Formula & Symmetry & Case & lab value & Functional & Remark & Result \\
\hline
Au1 Cs3 S1 & P6$_3$/mmc & - & - & PBE & doubtful: it includes the strain energy of another functional's geometry & formation enthalpy -0.64 eV per atom \\
Ba1 O3 Ta1 & Pm$\bar{3}$m & -3% biaxial strain in the (001) plane, other dimensions held & - & PBEsol & - & calculated E$_{gap}$ 0.00 eV \\
B1 P1 & F$\bar{4}$3m & on the lattice of BAs & unstrained B1 P1 (zincblende, F-43m): bulk modulus 170 GPa & MACE-MPA-0 (machine-learned potential) & - & bulk modulus 94 GPa \\
Al2 As1 Ga1 P2 & Imm2 & - & - & PBEsol & - & bulk modulus 81 GPa \\
Mo1 S6 W2 & - & 2D sheet, +4.8% uniaxial strain along a shortest lattice vector & - & PBEsol & - & direction-averaged hole mass m$_h$ (harmonic mean) 2.180 mₑ; elastic strain energy 24.94 meV/atom; uniaxial membrane stress (negative in compression) 5.593 N/m \\
Al1 N6 Sc5 & C2/m & -1% biaxial strain in the (001) plane & - & PET-OMat-S (machine-learned potential) & - & elastic strain energy 2.970 meV/atom; avg. in-plane stress (+ = tension) -4.362 GPa \\
Ag2 In2 S1 Se3 & C2 & - & - & LDA & - & volume per atom 25.5 Å^3/atom \\
ZrZn3 & Pm-3m & on the lattice of ZrHg3 & - & r²SCAN+rVV10 & - & electronic density of states near the Fermi level (within about 0.2 eV) 0.784 states/eV per atom; average Fermi velocity 4.034 10⁵ m/s \\